Computed values

- Bi$_{3}$Sb$_{2}$Se$_{2}$ (space group R-3m, rhombohedral): r²SCAN+D4 V/N 30.4 Å^3/atom
- Re$_{2}$MgN$_{4}$ (space group Cmc2$_{1}$, orthorhombic): DFT-r2SCAN formation energy from the elements -0.51 eV atom⁻¹